Simulation summary

[ωB97M-V//ωB97X-D3(BJ)] gas-phase ion-pair formation e⁻ + SnH3Et → SnH3⁻ + C2H5⁺ + e⁻ (remark: not checked against measurements): thermochemical threshold Eth(0 K) = 8.86 eV
[B2GP-PLYP-D3(BJ)//ωB97X-D3(BJ)] gas-phase dissociative electron attachment e⁻ + AsH2Et → AsH2⁻ + C2H5 (remark: not checked against measurements): thermochemical threshold Eth(0 K) = 1.38 eV
[PBE0-D3(BJ)//ωB97X-D3(BJ)] gas-phase dissociative ionization e⁻ + BMeBr2 → BMeBr⁺ + Br + 2 e⁻ (remark: not checked against measurements): thermochemical threshold Eth(0 K) = 11.04 eV
[CCSD(T)//ωB97X-D3(BJ)] the gas-phase dissociative electron attachment e⁻ + RuCl(CO)3 → Ru(CO)3⁻ + Cl (remark: not checked against measurements): thermochemical threshold Eth(0 K) = 1.64 eV